First-principles data

Formula & Space group & System & Theory & Remark & Formation energy from the elements [eV/atom] \\
\hline
monoclinic Li3RhH6 & C2/m & - & PET-OMat-S (machine-learned potential) & - & -0.41 \\
tetragonal MnFe8Co3Pd4 & P4mm & - & hybrid DFT (HSE06) & doubtful: it includes the strain energy of another functional's geometry & -0.13 \\
orthorhombic Mg4SSe2Te & Ama2 & - & N12 & - & -0.96 \\
tetragonal ZrTiCoIn & P4mm & - & DFT (LDA) & - & -0.33 \\
PbNbF6 & Fm-3m & - & MS1 & - & -2.65 \\
Ag2YAsO4 & P2/m & - & hybrid DFT (HSE06) & doubtful: it includes the strain energy of another functional's geometry & -1.31 \\
cubic Ta12SnRh3 & Fm-3 & - & DFT (PBEsol) & - & -0.23 \\
trigonal Ca3Sc3Si2TaO14 & P321 & - & rSCAN & doubtful: it includes the strain energy of another functional's geometry & -3.47 \\
tetragonal Pt3AgIn2 & P4/mmm & - & hybrid DFT (HSE06) & doubtful: it includes the strain energy of another functional's geometry & -0.43 \\
orthorhombic ZrNiSi2 & Cmcm & - & RPA@r2SCAN & - & -0.68 \\
Au3Ni5 & I-4m2 & spins ferromagnetic & DFT (PBEsol) & - & 0.10 \\
Cr4N3 & I4/mmm & - & DFT (r2SCAN) & - & -0.48 \\